* tetragonal Li<sub>2</sub>InSbSe<sub>4</sub> (space group I-4m2, #119): PBEsol (remark: doubtful: the cell and its end members may not have kept one structure) energy of mixing from LiInSe2 and LiSbSe2 in the I41/amd structure 1.109 meV/atom